DFT results

V2Te3I4 in P-3m1 by r2SCAN+D4 => volumetric mass density 5.41 g/cm^3, energy above the convex hull of competing phases 40 meV atom⁻¹
BiScTeO6 in P212121 by GGA-PBEsol => volumetric mass density 6.62 g/cm^3, energy above the convex hull of competing phases -21 meV atom⁻¹
KAsS2 in #9 by DD-r2SCANH with spin-orbit coupling => calculated bandgap 3.62 eV
LaSiAsPH in #29, temperature: 300 by Boltzmann equation in PET-MAD, on a structure that the potential relaxed and DFT didn't => ratio of coherences' conductivity κ_C to total lattice thermal conductivity at 300 K (Boltzmann equation, machine-learned force field) 1.52 %, Γ_4ph/Γ_total of heat-carrying modes (300 K, BTE, ML potential) 8.7 %, phonon mean free path at 50% cumulative lattice thermal conductivity at 300 K (BTE, machine-learning potential) 31.2 nm, MLIP lattice thermal conductivity in the a direction at 300 K from the phonon BTE 7.11 W/mK, BTE-calculated LTC along the b axis at 300 K using a machine-learning force field (MLFF) 3.04 W/mK, c-axis lattice thermal conductivity at 300 K from the Boltzmann transport equation with a machine-learned potential 10.01 W/mK
HfZrN2 (hafnium zirconium nitride) in #166, spin-orbit: if heavy by Eliashberg theory (on r2SCAN's linear response, with PBEsol's spin-orbit correction) => r2SCAN superconducting coherence length in the clean limit, including any spin-orbit correction 51 nm, relative spread of the superconducting gap over the Fermi surface (r2SCAN, with any SOC correction) 47 %, electron–phonon coupling constant times mean square phonon energy (r2SCAN, including any spin–orbit correction) 1161 meV²
LaCu2O4 (lanthanum copper oxide) in #12 by r²SCAN => maximum local magnetic moment 0.58 Bohr magnetons, μ_0M 0.00 T, energy of the lowest non-ferromagnetic order relative to the ferromagnetic state -16 meV per magnetic atom
Hf2TiSnB4 (hafnium titanium tin boride) in #187 by r2SCAN, with independent particles => film k at 248 nm 2.53, refractive index n of the film at 248 nm 2.21
PdGeSe in #29 by r²SCAN => mean atomic volume 18.7 Å³/atom
LaBiFe2O6 (lanthanum bismuth iron oxide) in #146 by r2SCAN+U => B_0 144 GPa
TiV2O6 (titanium vanadium oxide) in #8 by r2SCAN+U => calculated Kane energy parameter of the lowest vertical band-to-band transition 0.01 eV, calculated blueshift of the optical absorption onset from the electronic band gap 0.10 eV, birefringence at 589 nm 0.527, refractive index n (λ = 589 nm) 2.77
Cu2MgGeO4 in #12 by r²SCAN => volumetric mass density 5.48 g/cm^3, energy above the convex hull of competing phases 25 meV atom⁻¹, cohesive energy E_c 4.73 eV/atom
NaPt2S3 (sodium platinum sulfide) in #186 by optB86b-vdW => formation energy per atom -0.64 eV/atom